Calculated properties

Q: What does r2SCAN+U give for the (01$\bar{1}$2) surface plane of mcconnellite (cuprous chromite) (top layer O, then CuCr, from the bulk band edges)?
A: The ionization potential is 4.94 eV.

Task: estimate the r2SCAN result for the (11$\bar{2}$0) surface plane of black dioptase (copper metasilicate) (space group R$\bar{3}$) (top layer 2 O, then Si, from the bulk band edges).
Answer: ionization potential 8.25 eV

Q: What does r2SCAN give for the (100) surface of Sr2MgMoO6 (space group I4/m) (ending in O over O, from the bulk band edges)?
A: The ionization potential is 6.43 eV.

Q: What does r2SCAN give for the (100) surface of K2BeF4 (space group Pnma) (ending in KF over K, from the bulk band edges)?
A: The ionization potential is 7.87 eV.

Task: estimate the HSE06 result for the (100) surface of GaRuSbO6 (space group P42nm) (ending in O (out of 3 O) over 2 O (out of 3 O) and GaRuSb, from the bulk band edges).
Answer: ionization potential 7.11 eV

Q: What does HSE06 give for the (010) surface plane of Cd$_3$Te$_2$Se (space group Cc) (top layer Cd, then Te, from the bulk band edges)?
A: The ionization potential is 5.86 eV.

Task: estimate the HSE06 result for the (100) surface plane of Hg$_2$SnS$_2$Br$_2$ (space group P2$_1$/c) (top layer Br, then SnS, from the bulk band edges).
Answer: ionization potential 6.16 eV

Task: estimate the HSE06 result for the (0001) surface plane of AgScP$_2$S$_6$ (space group P$\bar{3}$1c) (top layer 3 S, then P, from the bulk band edges).
Answer: ionization potential 6.79 eV

Q: What does HSE06 give for the (010) surface plane of NiS$_3$O$_9$ (space group Cc) (top layer half a layer of Ni, then O, from the bulk band edges)?
A: The ionization potential is 9.52 eV.

Q: What does HSE06 give for the (001) surface plane of SrCu$_2$O$_4$ (strontium copper oxide) (space group I4$_1$/a) (top layer half a layer of Cu, then 2 O, from the bulk band edges)?
A: The ionization potential is 6.23 eV.

Task: estimate the r2SCAN+U result for the (01$\bar{1}$) surface plane of CaFe$_2$(P$_2$O$_7$)$_2$ (space group P$\bar{1}$) (top layer O, then O and O, from the bulk band edges).
Answer: ionization potential 7.84 eV

Task: estimate the r2SCAN result for the (010) surface plane of MgMo$_3$S$_4$ (magnesium molybdenum sulfide) (space group P$\bar{1}$) (top layer S, then S and Mg, from the bulk band edges).
Answer: ionization potential 4.87 eV